{"formula": "Ga-Zn-O in the amorphous phase (Ga:Zn at. ratio 1:1)", "case": "Zn atom (bonded to 4 O at 1.88 to 2.11 Å), undefected host, quenched structure no. 5", "xc": "LAK on r2SCAN geometries", "remark": "such values missed their lab check; a learned potential made the glass", "quadrupole coupling C_Q of ⁶⁷Zn [MHz]": 22.5}
{"formula": "Ga-Zn-O in the amorphous phase (Ga:Zn at. ratio 2:1)", "case": "Zn atom (bonded to 4 O at 1.84 to 2.07 Å), undefected host, quenched structure no. 5", "xc": "LAK on r2SCAN geometries", "remark": "such values missed their lab check; a learned potential made the glass", "quadrupole coupling C_Q of ⁶⁷Zn [MHz]": -30.6}
{"formula": "Ga-Zn-O in the amorphous phase (Ga:Zn at. ratio 1:2)", "case": "Zn atom (bonded to 4 O at 1.89 to 2.11 Å), undefected host, quenched structure no. 5", "xc": "r2SCAN with semicore states", "remark": "such values missed their lab check; a learned potential made the glass", "quadrupole coupling C_Q of ⁶⁷Zn [MHz]": -24.8}
{"formula": "amorphous InGaZnO_x (In/Ga/Zn molar ratio 2/1/3)", "case": "Zn atom (bonded to 4 O; 2.47 Å from the defect) at an O vacancy (charge 0; the missing O was bonded to 2 In and 2 Zn; nearest metals In at 1.6 Å, Zn at 1.8 Å, In at 2.3 Å, Zn at 2.5 Å and Zn at 3.4 Å)", "xc": "LAK on r2SCAN geometries", "remark": "such values missed their lab check; a learned potential made the glass", "quadrupole coupling C_Q of ⁶⁷Zn [MHz]": 30.4}
{"formula": "Ga-Zn-O in the amorphous phase (Ga:Zn at. ratio 5:1)", "case": "Zn atom (bonded to 4 O; to 3 O without the defect; 2.54 Å from the defect) at interstitial H (charge -1; as a hydroxyl; nearest metals Ga at 2.4 Å, Zn at 2.5 Å, Zn at 2.5 Å, Ga at 2.6 Å and Ga at 2.7 Å)", "xc": "r2SCAN", "remark": "such values missed their lab check; a learned potential made the glass; metals trap two of the electrons; includes a lasting rearrangement of the glass", "quadrupole coupling C_Q of ⁶⁷Zn [MHz]": 30.1, "field-gradient asymmetry η": 0.41}
{"formula": "amorphous InGaZnO_x (In/Ga/Zn molar ratio 1/3/6)", "case": "Zn atom (bonded to 3 O and 1 H; to 4 O without the defect; 1.75 Å from the defect) at an O vacancy holding one H (charge +1; as H on metal; the missing O was bonded to 1 Ga and 3 Zn; nearest metals Zn at 1.6 Å, Ga at 2.3 Å, Zn at 2.5 Å, Ga at 3.0 Å and Zn at 3.2 Å)", "xc": "HSE06 on r2SCAN geometries", "remark": "such values missed their lab check; a learned potential made the glass", "quadrupole coupling C_Q of ⁶⁷Zn [MHz]": -15.4}
{"formula": "In-Zn-O in the amorphous phase (In:Zn at. ratio 2:1)", "case": "Zn atom (bonded to 4 O; to 5 O without the defect; 2.41 Å from the defect) at an O vacancy (charge +2; the missing O was bonded to 3 In and 1 Zn; nearest metals In at 2.0 Å, Zn at 2.4 Å, In at 2.5 Å, In at 2.6 Å and Zn at 3.2 Å)", "xc": "r2SCAN", "remark": "such values missed their lab check; a learned potential made the glass", "quadrupole coupling C_Q of ⁶⁷Zn [MHz]": -21.1, "field-gradient asymmetry η": 0.87}
{"formula": "amorphous In-Zn oxide (In:Zn = 1:2)", "case": "Zn atom (bonded to 4 O; 2.91 Å from the defect) at an O vacancy holding one H (charge +1; as H on metal; the missing O was bonded to 2 In and 2 Zn; nearest metals Zn at 1.9 Å, In at 2.3 Å, Zn at 2.6 Å, In at 2.7 Å and Zn at 3.1 Å)", "xc": "HSE06 on r2SCAN geometries", "remark": "such values missed their lab check; a learned potential made the glass; the sign means little, as η is near 1", "quadrupole coupling C_Q of ⁶⁷Zn [MHz]": -16.9}
{"formula": "In-Zn-O in the amorphous phase (In:Zn at. ratio 1:3)", "case": "Zn atom (bonded to 4 O; 2.45 Å from the defect) at interstitial H (charge +1; as a hydroxyl; nearest metals Zn at 2.4 Å, Zn at 2.5 Å, In at 2.6 Å, In at 2.7 Å and In at 2.7 Å)", "xc": "HSE06 on r2SCAN geometries", "remark": "such values missed their lab check; a learned potential made the glass", "quadrupole coupling C_Q of ⁶⁷Zn [MHz]": 19.7}
{"formula": "In-Zn-O in the amorphous phase (In:Zn at. ratio 1:5)", "case": "Zn atom (bonded to 4 O; 2.40 Å from the defect) at interstitial H (charge -1; as H on metal; nearest metals Zn at 1.6 Å, Zn at 1.7 Å, Zn at 2.4 Å, Zn at 2.5 Å and In at 3.1 Å)", "xc": "HSE06 on r2SCAN geometries", "remark": "such values missed their lab check; a learned potential made the glass; usually not the lowest form at this charge", "quadrupole coupling C_Q of ⁶⁷Zn [MHz]": -27.6}
{"formula": "Ga-Zn-O in the amorphous phase (Ga:Zn at. ratio 1:5)", "case": "Zn atom (bonded to 3 O at 1.81 to 2.04 Å), undefected host, quenched structure no. 7", "xc": "LAK on r2SCAN geometries", "remark": "such values missed their lab check; a learned potential made the glass", "quadrupole coupling C_Q of ⁶⁷Zn [MHz]": 48.8}
{"formula": "a-InGaZnO4 model prepared by cooling at 3 K/ps", "case": "Zn atom (bonded to 4 O; 3.89 Å from the defect) at an O vacancy holding one H (charge -1; as H on metal; the missing O was bonded to 2 In and 2 Zn; nearest metals In at 1.7 Å, Zn at 1.9 Å, In at 2.1 Å, Zn at 2.4 Å and Ga at 3.4 Å)", "xc": "LAK on r2SCAN geometries", "remark": "such values missed their lab check; a learned potential made the glass; it may ionize in a larger cell; metals trap two of the electrons, and in HSE06 such forms are almost never as stable as charge +1", "quadrupole coupling C_Q of ⁶⁷Zn [MHz]": 12.8}
{"formula": "amorphous InGaZnO_x (In/Ga/Zn molar ratio 2/1/2)", "case": "Zn atom (neighbours O at 2.03, 2.04, 2.21 and 2.40 Å; H at 1.58 Å; nearest metal Zn at 2.68 Å; 1.58 Å from the defect) at two interstitial H from a split H2 (charge 0; as one H on metal and a hydroxyl; the metals nearest to either H are Zn at 1.6 Å, In at 2.7 Å, In at 2.8 Å, Zn at 2.8 Å and In at 3.1 Å)", "xc": "HSE06 on r2SCAN geometries", "remark": "such values missed their lab check; a learned potential made the glass", "quadrupole coupling C_Q of ⁶⁷Zn [MHz]": -32.5, "field-gradient asymmetry η": 0.61}